Simulation summary

1. Au, (311) film, about 9 Å thick: LDA density of states within about 0.2 eV of the Fermi level 0.323 states/eV per atom